Crystal  Symmetry  Case  Theory  Remark  Result
bare Pt(111) surface  -  ordered monolayer of the carboxylic acid C9H18O2 (R-COOH → RCOO* + ½ H2, R = octyl), Γ = 3.75 molecules nm⁻², 1/cell  optB88-vdW on rev-vdW-DF2 geometries  not checked against measurements; noisy by about 0.05 eV  WF of the uncoated surface 6.00 eV
α-quartz SiO$_2$  P3$_2$21  hafnium-on-silicon substitution complexed with a sulfur-on-oxygen substitution (HfSi–SO), charge +1, spin 1/2, about C1 symmetry, nucleus: Hf with 5 O at 1.89 to 2.54 Å and 1 S at 2.74 Å, part of the defect, 2.74 Å from the atom with the most spin  r2SCAN on HSE06 geometries  the isotropic part lacks core polarization  isotropic component of the ¹⁷⁷Hf hyperfine tensor -17.8 MHz; ¹⁷⁷Hf dipolar HFC A$_{dip}$ (A∥ = A$_{iso}$ + 2A_dip) -0.41 MHz
NH$_2$(ads) on Mo(321) with an initial acetylacetonate coverage of 1.8 per nm²  -  1.67 nm² cell, acac: acetylacetonate  rev-vdW-DF2  this method missed its lab check on clean surfaces; the layer has a lower arrangement that the search missed; the clean surface's cell may differ in width  adsorption energy relative to that on the clean surface (positive = destabilized) 0.06 eV
Si$_{52}$N$_{56}$H$_{16}$ model of Si-rich a-SiN:H with 13% hydrogen content  -  reaction Si-H + HBr → Si-Br + H2 of one molecule with one Si-H bond, one typical 1.49 Å Si–H bond, bonded neighbours: 2 H and 2 N for the target Si, 1 Si for the outgoing H  PBE0-D3(BJ) on r2SCAN+rVV10 geometries  the glass is a bond-switching model  calculated HOMO–LUMO gap at Γ of the initial molecule-free cell 3.99 eV; calculated Γ-point band gap of the supercell in the pre-reaction complex 4.01 eV; calculated E$_g$(Γ) at the transition state 3.98 eV; calculated zone-center band gap of the reacted supercell 3.96 eV
CuAu-ordered GaAlAs2  P-4m2  Nb on Al's site, an ordered alloy  r2SCAN with HSE06 band edges  less sure for a partly filled d or f shell; a charge may not be stable  E(+2/+1) - E$_{VBM}$ 0.12 eV; E$_{CBM}$ - E(+2/+1) 1.73 eV
Ru  P6$_3$/mmc  Si_Ru-H_i pair, supercell of 96 sites, pair distance 3.30 Å, 3 shared host neighbours, H with 6 neighbouring Ru  PBEsol on rescaled r2SCAN geometries  not checked against measurements  binding energy of the complex (positive if association is favoured) 0.039 eV
aluminum nitride (AlN)  -  oxygen-on-nitrogen substitution complexed with a titanium-on-aluminum substitution (ON–TiAl), charge -1, spin 3/2, about C1 symmetry, nucleus: Al with 1 O at 1.80 Å and 3 N at 1.86 to 1.88 Å, 3.21 Å from the atom with the most spin  DD-PBE0 on HSE06 geometries  -  ²⁷Al nuclear quadrupole coupling constant (NQCC) 6.89 MHz; spin-up minus spin-down electron count in the atom's Voronoi cell 0.012 electrons
polar orthorhombic HfO$_2$  Pca2$_1$  tungsten-on-hafnium substitution (WHf), charge -2, spin 1, about C1 symmetry, nucleus: W with 6 O at 2.09 to 2.32 Å and 1 Hf at 2.88 Å, part of the defect and with the most spin  hybrid DFT (HSE06)  this charge is never the stable one; the electron may be partly the host's own  spin-up minus spin-down electron count in the atom's Voronoi cell 1.566 electrons; s-orbital spin population in the atom's PAW sphere 0.086 electrons; p-orbital spin population in the atom's PAW sphere 0.003 electrons; N$_d$↑ − N$_d$↓ in the atom's PAW sphere 1.429 electrons
Si₂=N• dangling bond with added F near the polar-face Si$_3$N$_4$/GaN interface  -  5.4 Å inside the a-Si$_3$N$_4$ layer, measured from interface 1 with the Ga-face (0001) of GaN  HISS  one site in one model; the site was built around H, so may be tight; a lower structure may be missing; a nearby site is lower; a lower state of another sort isn't counted; not checked against measurements  dissociation energy for release of a free F atom, defect charge q = 0 in both initial and final states 1.88 eV; binding energy relative to an isolated F atom (positive if bound) with the Fermi level at the valence band maximum of GaN -0.03 eV
InGaZnO$_4$ quenched into the amorphous state at 270 K ps⁻¹  -  Zn atom (bonded to 4 O; 3.52 Å from the defect) at an O vacancy with one H 4.6 Å away (charge +1; as H on metal; the missing O was bonded to 1 In and 3 Zn; the metals nearest to the vacant site are Zn at 1.9 Å, Zn at 2.3 Å, In at 2.6 Å, Zn at 2.9 Å and Ga at 3.2 Å)  DFT (r2SCAN)  such values missed their lab check; a learned potential made the glass; includes a lasting rearrangement of the glass  nuclear quadrupole coupling constant C_Q of ⁶⁷Zn -9.1 MHz; asymmetry η$_Q$ of the quadrupole coupling tensor 0.29
amorphous indium-zinc oxide (2:1 In:Zn)  -  O atom (bonded to 1 In and 3 Zn; 2.74 Å from the defect) at interstitial H (charge -1; as a hydroxyl; nearest metals Zn at 2.4 Å, In at 2.5 Å, Zn at 2.8 Å, Zn at 2.8 Å and Zn at 2.9 Å)  LAK on r2SCAN geometries  such values missed their lab check; a learned potential made the glass; it may ionize in a larger cell; metals trap two of the electrons, and in HSE06 such forms are almost never as stable as charge +1; includes a lasting rearrangement of the glass  C_Q (e²qQ/h) of ¹⁷O 2.67 MHz
SnSSe-on-GaSe bilayer, AbbA CaB stacked, with the SnSSe layer ordered Se-Sn-S upward  -  stacking notation starts at the bottom, capitals mark anions, common in-plane lattice imposed on the layers  optB86b-vdW  not checked against measurements  calculated band gap 0.57 eV
gaseous Y(NMe2)3  -  name: tris(dimethylamido)yttrium  binary-encounter-Bethe (BEB) theory on G0W0 levels//ωB97X-D3(BJ)  not checked against measurements  ionization rate constant K$_{iz}$ for Maxwellian electrons at T$_e$ = 2 eV 1.8e-15 m³/s; ionization rate constant K$_{iz}$ for Maxwellian electrons at T$_e$ = 3 eV 1e-14 m³/s; ionization rate constant K$_{iz}$ for Maxwellian electrons at T$_e$ = 5 eV 5.4e-14 m³/s; ionization rate constant K$_{iz}$ for Maxwellian electrons at T$_e$ = 10 eV 2.4e-13 m³/s
initially adsorbate-free monoclinic ZrO$_2$(001) (restructured, HBr uptake of 8.4 molecules nm⁻²)  -  removal of one surface atom as H2O(g), A = 1.07 nm² per surface cell  HSE06//r2SCAN+rVV10  not checked against measurements; a rebuilt layer, which a real surface needn't reach; an upper bound  energy of removal at the most favourable site found, using surface ligands where any are needed 0.63 eV
HCOOH* dissociation into HCO* and OH* on Ir(111) with 2.9 preadsorbed PF$_3$ per nm²  -  lateral cell area: 1.03 nm²  rev-vdW-DF2  not checked against measurements  reaction energy E$_{rxn}$, non-interacting separate adsorbates 0.15 eV
thermal ALD of W on W(110) from Cp2WH2, then O$_2$  -  doses: 10 Pa for 2 s then 100 Pa for 10 s, with 5 s purges  a mean-field microkinetic model on RPBE//rev-vdW-DF2 (worse than guessing on published processes)  this model missed its lab check; the growth of metal is probably false, as such processes give oxides; the precursor already loosens a ligand as it lands; the model has no sink for the precursor's carbon, so any that stays limits growth; saturation is unsure, as dense layers rebuild the surface; self-limited growth  net growth per cycle of tungsten at a deposition temperature of 400 °C 1.4 atoms/nm²
cubic Y$_2$O$_3$  -  nitrogen-on-oxygen substitution complexed with a nitrogen-on-oxygen substitution (NO–NO), charge -1, spin 1/2, about C2 symmetry, nucleus: Y with 5 O at 2.24 to 2.37 Å and 1 N at 2.28 Å, 2.28 Å from the atom with the most spin, mean of 2 alike  hybrid DFT (HSE06)  this charge is never the stable one; the isotropic part lacks core polarization  ⁸⁹Y isotropic hyperfine coupling constant 4.03 MHz; ⁸⁹Y dipolar hyperfine coupling constant T (A∥ = A$_{iso}$ + 2T) -0.30 MHz
B-site-doped BP (F-43m) with 6.7×10²⁰ Be atoms per cm³ (1.56% of that sublattice)  -  periodic dopants in charge state q = 0, undoped lattice parameters from r2SCAN, w/o SOC  DFT (r2SCAN)  not checked against measurements  valence band maximum minus Fermi energy for the pristine crystal with an equal number of holes in the rigid-band picture 0.229 eV; N(E$_F$) of the undoped host with rigid bands at the same hole concentration 4.5e+21 per eV per cm³
interfacial Sn in the Ir(111)/SiO$_2$(0001) coincidence interface (crystalline SiO$_2$, α-quartz structure, O-terminated)  -  area per solute 0.83 nm², supercell with 13:4 surface cells, rotation angle 13.9°, in-plane strains in SiO$_2$ of -0.4% and -0.4%  RPBE  not checked against measurements; an idealized interface, with no sites tried inside the SiO2; the partner has distorted  E$_{seg}$,min (from a bulk Ir substitutional site, negative if bound) -2.03 eV
reaction Hf(MeCp)2(CH3)* → Hf(MeCp)2* + CH3* on Si-terminated HfSi(210) (axes b < c < a)  -  -  harmonic transition-state theory on RPBE//rev-vdW-DF2  -  log10(k$_f$/s⁻¹) at 200 °C 2.1; log10(k$_f$/s⁻¹) at 300 °C 3.9; log10(k$_f$/s⁻¹) at 400 °C 5.1; 300 °C reverse rate constant per site at unit coverages, log10(k/s⁻¹) 11.1
amorphous In-Ga-Zn oxide (In:Ga:Zn = 2:3:1)  -  Zn atom (neighbours O at 1.93, 1.95 and 2.18 Å; H at 1.60 Å; nearest metal Zn at 2.82 Å; 1.6 Å from the defect) at interstitial H (charge -1; as H on metal; nearest metals Zn at 1.6 Å, Zn at 1.8 Å, In at 2.6 Å, Ga at 3.1 Å and Ga at 3.4 Å)  LAK on r2SCAN geometries  such values missed their lab check; a learned potential made the glass; usually not the lowest form at this charge; includes a lasting rearrangement of the glass  nuclear quadrupole coupling constant C_Q of ⁶⁷Zn 29.8 MHz; asymmetry η$_Q$ of the quadrupole coupling tensor 0.38
ordered Hf$_{0.5}$Zr$_{0.5}$O$_2$  Pc  rhodium-on-hafnium substitution (RhHf), polar orthorhombic phase, Hf and Zr in alternate (001) planes, charge -2, spin 1/2, about C1 symmetry, nucleus: O with 1 Hf at 2.13 Å, 1 Rh at 2.13 Å and 2 Zr at 2.15 to 2.22 Å, 2.13 Å from the atom with the most spin  r2SCAN on HSE06 geometries  -  ¹⁷O nuclear quadrupole coupling e²Qq/h -1.98 MHz; spin-up minus spin-down electron count in the atom's Voronoi cell 0.003 electrons
diffusion of the pair of substitutional S and a vacancy on Si sites along the coincidence interface of tetragonal WSi2(110) with Si-terminated 3C-SiC(111)  -  lattices matched 4:9 by surface cells, in-plane rotation 0.2°, SiC lattice strained to fit by -1.7% and -2.5%  RPBE  the same calculation in r2SCAN missed its lab check; an idealized interface  ΔE$_m$ ([$\bar{1}$11]) 1.98 eV; in-plane diffusion barrier normal to [$\bar{1}$11] 1.98 eV; migration barrier along the easiest direction, referenced to bulk 0.82 eV; migration barrier in the easiest direction minus the bulk's, plus the segregation energy -0.53 eV
Si substitutional at the Se site of freestanding single-layer 1T-SnSe$_2$  -  -  hybrid DFT (HSE06)  the same atoms are lower as another defect; a lower bound, as the guest's own compounds aren't counted; not checked against measurements  defect formation energy in the neutral charge state, Sn-rich limit, bulk diamond-cubic Si as the Si reservoir 1.83 eV; defect formation energy in the neutral charge state, Se-rich limit, bulk diamond-cubic Si as the Si reservoir 2.43 eV